Simulation summary

| Compound | Space group | System | Functional | Remark | Ionization potential (IP) [eV] |
|---|---|---|---|---|---|
| ZnCu₂SiTeSe₃(110) slab | #8 | terminated by half a plane of Zn over Se, from the bulk band edges | r²SCAN | - | 5.1 |
| Tm₂BaS₄(100) slab | #62 | terminated by Ba over S, from the bulk band edges | r2SCAN+rVV10 | 4f levels left out | 4.5 |
| ZnSiAsP(010) slab | #9 | terminated by SiP over ZnAs, from the bulk band edges | r²SCAN | - | 5.4 |
| LaY15O24 | C2 | (001) surface, ending in YO3 over 2 Y, from the bulk band edges | HSE06 | - | 5.9 |
| Sc₃AuO₆(100) slab | #2 | terminated by O over Sc, from the bulk band edges | r²SCAN | - | 5.8 |
| AgTiF6 | P-1 | (01-1) surface, ending in F over 2 F, from the bulk band edges | r²SCAN | - | 9.0 |
| RbZn4(BO3)3 | P2/c | (001) surface, ending in half a plane of RbBO over O, from the bulk band edges | r²SCAN | - | 5.5 |
| PbTi3O7 | P21/m | (001) surface, ending in O over O and Ti, from the bulk band edges | r²SCAN | - | 5.3 |
| beta-cobalt tetraborate(110) slab | - | terminated by BO over 3 O, from the bulk band edges | r2SCAN+U | - | 7.1 |
| paramelaconite (Cu₄O₃) | - | (100) slab, terminated by half a plane of Cu over Cu₂O₃, from the bulk band edges | r²SCAN | - | 5.4 |
| CrInO₄F(111̄) slab | #12 | terminated by O (out of CrO) over Cr (out of CrO) and 2 O, from the bulk band edges | HSE06 | - | 9.9 |
| Ga₂Zn₃CdAg₂S₈(010) slab | #1 | terminated by CdZnS₂ over GaS, from the bulk band edges | HSE06 | - | 6.7 |